First-principles data

compound; space group; theory; result
sulvanite copper tantalum telluride; -; a calculation of effective masses (r2SCAN on HSE06's structure, without spin-orbit coupling); "direction-averaged hole mass 0.617 m0; electron DOS mass 2.408 m0; minimum directional electron effective mass 1.06 m0; m*_e along the heaviest axis 1.06 m0; energy separation to the next conduction band at the CBM 0.53 eV; valence-band DOS effective mass 1.403 m0"
CaMg2Cu2; I4/mmm; BEEF-vdW; atomic volume 21.5 Å³/atom
Cs2Tl2V2O7; P-3m1; r2SCAN meta-GGA; net spin moment 0.00 μB/atom
lithium scandate; I4_1/amd; HSE06 hybrid DFT; computed lowest direct bandgap 5.75 eV